Simulation summary

Ge4Se3S (P-1), interstitial F, an ordered alloy, with the pure elements as reservoirs / r2SCAN+rVV10 with HSE06 band edges (remark: a lower state may be missing; not checked against measurements) / E_form (EF at midgap): -2.44 eV / defect charge state q (EF at midgap): 1 e
Ge, Fe_{Ge} defect, Δμi = 0 for all elements, relative to the elemental phases / r2SCAN with HSE06 band edges (remark: an unsure finite-size correction; not checked against measurements) / E_form (EF at midgap): 1.91 eV / defect charge state q (EF at midgap): -1 e
ScAl7N8 (Cm), Zr on Al's site, an ordered alloy, on the 2a site with 4 N neighbours at a mean 1.91 Å, with the pure elements as reservoirs / r2SCAN with HSE06 band edges (remark: not checked against measurements) / E_form (EF at midgap): 0.18 eV / defect charge state q (EF at midgap): 1 e
α-Ga₂O₃, Bᵢ defect, Δμi = 0 for all elements, relative to the elemental phases / r2SCAN with HSE06 band edges (remark: a lower state may be missing; not checked against measurements) / E_form (EF at midgap): -2.25 eV / defect charge state q (EF at midgap): 3 e
ordered Ge₀.₂₅Si₀.₇₅ (No. 115), Al_{Si} defect, at the 2g position of the ordered alloy, a site surrounded by 2 Si and 2 Ge atoms at 2.38 Å on average, with chemical potentials set to their elemental values / r2SCAN with HSE06 band edges (remark: not checked against measurements) / E_form (EF at midgap): 0.56 eV / defect charge state q (EF at midgap): -1 e
InAs, Sr_{In} defect, Δμi = 0 for all elements, relative to the elemental phases / r2SCAN+rVV10 with HSE06 band edges (remark: not checked against measurements) / E_form (EF at midgap): 0.34 eV / defect charge state q (EF at midgap): 0.00 e
h-BN (No. 194), Ni_{B} defect, Δμi = 0 for all elements, relative to the elemental phases / rev-vdW-DF2 with HSE06 band edges (remark: not converged with the cell's size; not checked against measurements) / E_form (EF at midgap): 7.06 eV / defect charge state q (EF at midgap): -1 e
monoclinic ZrO2 (P21/c), interstitial Al, with the pure elements as reservoirs / DFT-HSE06 (remark: a lower state may be missing; not checked against measurements) / E_form (EF at midgap): -1.64 eV / defect charge state q (EF at midgap): 3 e / formation energy in the +3 charge state with the Fermi level at the valence band maximum: -9.54 eV / formation energy in the +1 charge state with the Fermi level at the valence band maximum: -0.81 eV
2H-WSe2 (P63/mmc), Cr on W's site, with the pure elements as reservoirs / DFT-HSE06 (remark: a hybrid suits this metal reservoir poorly; not checked against measurements) / E_form (EF at midgap): 1.09 eV / defect charge state q (EF at midgap): 0.00 e / formation energy in the 0 charge state with the Fermi level at the valence band maximum: 1.09 eV / formation energy in the -1 charge state with the Fermi level at the valence band maximum: 2.05 eV
zinc-blende InSb (F-43m), Si on In's site, with the pure elements as reservoirs / rev-vdW-DF2 with HSE06 band edges (remark: an unsure finite-size correction; not checked against measurements) / E_form (EF at midgap): 0.66 eV / defect charge state q (EF at midgap): 1 e
Si, In_{Si} defect, Δμi = 0 for all elements, relative to the elemental phases / DFT-HSE06 (remark: not checked against measurements) / E_form (EF at midgap): 1.50 eV / defect charge state q (EF at midgap): -1 e / formation energy in the 0 charge state with the Fermi level at the valence band maximum: 1.74 eV / formation energy in the -1 charge state with the Fermi level at the valence band maximum: 2.07 eV
HfO2 (Pca21), W on Hf's site, with the pure elements as reservoirs / rev-vdW-DF2 with HSE06 band edges (remark: not checked against measurements) / E_form (EF at midgap): 5.56 eV / defect charge state q (EF at midgap): 2 e
MgO, Na_{Mg} defect, Δμi = 0 for all elements, relative to the elemental phases / DFT-HSE06 (remark: not checked against measurements) / E_form (EF at midgap): 2.70 eV / defect charge state q (EF at midgap): -1 e / formation energy in the 0 charge state with the Fermi level at the valence band maximum: 5.66 eV / formation energy in the -1 charge state with the Fermi level at the valence band maximum: 5.96 eV
rhombohedral NbLiO₃ (No. 161), As_{Li} defect, Δμi = 0 for all elements, relative to the elemental phases / rev-vdW-DF2 with HSE06 band edges (remark: not checked against measurements) / E_form (EF at midgap): 1.89 eV / defect charge state q (EF at midgap): 4 e
rutile TiO₂ (No. 136), Ge_{Ti} defect, Δμi = 0 for all elements, relative to the elemental phases / DFT-HSE06 (remark: a hybrid suits this metal reservoir poorly; not checked against measurements) / E_form (EF at midgap): 4.71 eV / defect charge state q (EF at midgap): 0.00 e / formation energy in the +2 charge state with the Fermi level at the valence band maximum: 3.96 eV / formation energy in the 0 charge state with the Fermi level at the valence band maximum: 4.71 eV
2H-MoSe₂ (No. 194), As_{Mo} defect, Δμi = 0 for all elements, relative to the elemental phases / r2SCAN+rVV10 with HSE06 band edges (remark: not checked against measurements) / E_form (EF at midgap): 4.72 eV / defect charge state q (EF at midgap): -1 e
ordered Hf₀.₅Zr₀.₅O₂ (No. 65), In_{Zr} defect, Δμi = 0 for all elements, relative to the elemental phases / rev-vdW-DF2 with HSE06 band edges (remark: not checked against measurements) / E_form (EF at midgap): 5.85 eV / defect charge state q (EF at midgap): -1 e
ceria (CeO2) (Fm-3m), Al on Ce's site, with the pure elements as reservoirs / rev-vdW-DF2 with HSE06 band edges (remark: not checked against measurements) / E_form (EF at midgap): 5.35 eV / defect charge state q (EF at midgap): -1 e
ferroelectric LiTaO3 (R3c), Zr on Li's site, with the pure elements as reservoirs / DFT-HSE06 (remark: a hybrid suits this metal reservoir poorly; not checked against measurements) / E_form (EF at midgap): -4.59 eV / defect charge state q (EF at midgap): 3 e / formation energy in the +3 charge state with the Fermi level at the valence band maximum: -12.82 eV / formation energy in the +1 charge state with the Fermi level at the valence band maximum: -2.97 eV
Al₃YN₄ (No. 8), Zn_{Al} defect, alloy with ordered site occupancy, 2a crystallographic site with 4 adjacent nitrogen atoms, 1.96 Å away on average, μi set to the energy per atom of each pure element / DFT-HSE06 (remark: not checked against measurements) / E_form (EF at midgap): 2.75 eV / defect charge state q (EF at midgap): -1 e / formation energy in the 0 charge state with the Fermi level at the valence band maximum: 3.94 eV / formation energy in the -1 charge state with the Fermi level at the valence band maximum: 4.62 eV
tetragonal perovskite TiBaO₃, Y_{Ba} defect, Δμi = 0 for all elements, relative to the elemental phases / DFT-HSE06 (remark: the perfect host is probably unstable at 0 K; a hybrid suits this metal reservoir poorly; not checked against measurements) / E_form (EF at midgap): -2.13 eV / defect charge state q (EF at midgap): 1 e / formation energy in the +1 charge state with the Fermi level at the valence band maximum: -3.81 eV / formation energy in the 0 charge state with the Fermi level at the valence band maximum: -0.49 eV
YAG (Al₅Y₃O₁₂) (No. 230), Ga_{Al} defect, Wyckoff position 24d, 4 O neighbors, mean distance 1.77 Å, chemical potentials referenced to the elemental phases (Δμi = 0) / rev-vdW-DF2 with HSE06 band edges (remark: not checked against measurements) / E_form (EF at midgap): 2.95 eV / defect charge state q (EF at midgap): 0.00 e
Cu2O (Pn-3m), Si on Cu's site, with the pure elements as reservoirs / r2SCAN with HSE06 band edges (remark: not checked against measurements) / E_form (EF at midgap): 0.20 eV / defect charge state q (EF at midgap): 1 e
InP, Sn_{In} defect, Δμi = 0 for all elements, relative to the elemental phases / rev-vdW-DF2 with HSE06 band edges (remark: not checked against measurements) / E_form (EF at midgap): 0.34 eV / defect charge state q (EF at midgap): 1 e
GaInZnO₄ (No. 160), Br_{O} defect, site 3a, first shell 1 × Ga and 3 × Zn at 1.98 Å on average, μi = μi(elemental) / rev-vdW-DF2 with HSE06 band edges (remark: not converged with the cell's size; not checked against measurements) / E_form (EF at midgap): 2.12 eV / defect charge state q (EF at midgap): 1 e
GaSb, B_{Sb} defect, Δμi = 0 for all elements, relative to the elemental phases / rev-vdW-DF2 with HSE06 band edges (remark: an unsure finite-size correction; not checked against measurements) / E_form (EF at midgap): 1.24 eV / defect charge state q (EF at midgap): -2 e
cristobalite-like GeSe₂ (No. 122), Mg_{Ge} defect, Δμi = 0 for all elements, relative to the elemental phases / r2SCAN+rVV10 with HSE06 band edges (remark: not checked against measurements) / E_form (EF at midgap): -0.74 eV / defect charge state q (EF at midgap): -2 e
ordered In₀.₁₂₅Al₀.₈₇₅N (No. 8), Mg_{In} defect, ordered alloy, elemental reference states for all atomic chemical potentials / rev-vdW-DF2 with HSE06 band edges (remark: not checked against measurements) / E_form (EF at midgap): -1.64 eV / defect charge state q (EF at midgap): -1 e
zinc-blende BP (No. 216), C_{P} defect, Δμi = 0 for all elements, relative to the elemental phases / DFT-HSE06 (remark: not checked against measurements) / E_form (EF at midgap): 2.29 eV / defect charge state q (EF at midgap): -1 e / formation energy in the -1 charge state with the Fermi level at the valence band maximum: 3.27 eV
hawleyite (CdS), Pᵢ defect, Δμi = 0 for all elements, relative to the elemental phases / rev-vdW-DF2 with HSE06 band edges (remark: a lower state may be missing; not checked against measurements) / E_form (EF at midgap): 2.40 eV / defect charge state q (EF at midgap): 1 e
cubic CaF₂, Al_{Ca} defect, Δμi = 0 for all elements, relative to the elemental phases / rev-vdW-DF2 with HSE06 band edges (remark: not checked against measurements) / E_form (EF at midgap): 2.24 eV / defect charge state q (EF at midgap): 1 e
trigonal YOF, Sn_{Y} defect, Δμi = 0 for all elements, relative to the elemental phases / DFT-HSE06 (remark: a hybrid suits this metal reservoir poorly; not checked against measurements) / E_form (EF at midgap): 6.93 eV / defect charge state q (EF at midgap): 1 e / formation energy in the +1 charge state with the Fermi level at the valence band maximum: 3.61 eV / formation energy in the -1 charge state with the Fermi level at the valence band maximum: 10.96 eV